According to r2SCAN on HSE06 geometries, an antimony atom occupying a silicon lattice site in beta-silicon nitride (space group P63/m, #176) (charge 0, spin 1/2, about Cs symmetry, nucleus: N with 2 Si at 1.67 to 1.70 Å and 1 Sb at 2.03 Å, 2.03 Å from the atom with the most spin, mean of 2 alike) (remark: this charge is never the stable one; in a test radical the isotropic part was over 25% off the all-electron value) has an isotropic hyperfine parameter A_iso of ¹⁴N of 78.6 MHz and an axial part b of the ¹⁴N hyperfine interaction (A∥ = a_iso + 2b) of 11.3 MHz.
At the DD-PBE0 on HSE06 geometries level, a nitrogen vacancy in gallium nitride (charge +2, spin 1/2, about C3v symmetry, nucleus: N with 4 Ga at 1.89 to 1.98 Å, 1.89 Å from the atom with the most spin, mean of 6 alike) (remark: this charge is never the stable one) shows an isotropic hyperfine parameter A_iso of ¹⁴N of 3.63 MHz, an axial part b of the ¹⁴N hyperfine interaction (A∥ = a_iso + 2b) of 1.30 MHz, an e²Qq/h (¹⁴N) of 0.61 MHz and a local spin population from Voronoi analysis of 0.025 electrons.
At the r2SCAN on HSE06 geometries level, a nitrogen interstitial in aluminum nitride (charge +2, spin 1/2, about C1 symmetry, nucleus: N with 1 N at 1.19 Å and 1 Al at 1.93 Å, part of the defect and with the most spin) (remark: in a test radical the isotropic part was over 25% off the all-electron value) shows an isotropic hyperfine parameter A_iso of ¹⁴N of 32.9 MHz and an axial part b of the ¹⁴N hyperfine interaction (A∥ = a_iso + 2b) of 32.2 MHz.
At the DD-PBE0 on HSE06 geometries level, a complex of a carbon atom occupying a nitrogen lattice site and an oxygen vacancy in sinoite (disilicon dinitride oxide) (charge 0, spin 1/2, about C1 symmetry, nucleus: N with 3 Si at 1.72 to 1.73 Å, 2.8 Å from the atom with the most spin) shows an isotropic hyperfine parameter A_iso of ¹⁴N of 7.97 MHz, an axial part b of the ¹⁴N hyperfine interaction (A∥ = a_iso + 2b) of 1.80 MHz, an e²Qq/h (¹⁴N) of -2.14 MHz and a local spin population from Voronoi analysis of 0.033 electrons.